compound, space group, case, expt., theory, remark, electron effective mass [electron masses]
C4H4Cl2, P-1, at 4.5 GPa, -, rVV10, -, 0.79
Cs3FeO4, "I4/mmm, #139", -, -, r²SCAN, doubtful, 2.88
C6H5BrN2, "P-1, #2", -, -, LDA, doubtful, 7.94
CdZn7O8, P3m1, -, -, vdW-DF-cx, -, 0.13
NaScAg2Cl6, "R3, #146", -, -, PBEsol, doubtful, 2.56
SiO2, "P21, #4", "[100], [010] shear strain component = +1.5%", "SiO2 (amorphous): electron mass = 0.5 m_e (film, tunnelling effective mass, thermally grown thin oxide, Fowler-Nordheim tunnelling)", r²SCAN+D3(BJ), -, 0.54
Li2O, Pnma, "+1.5% uniaxial strain along [001], other dimensions held", -, r²SCAN, doubtful: the differences between the cells may be largely numerical noise or rounding, 0.83
Sn3S5Te, P31m, -, -, SG4, -, 0.38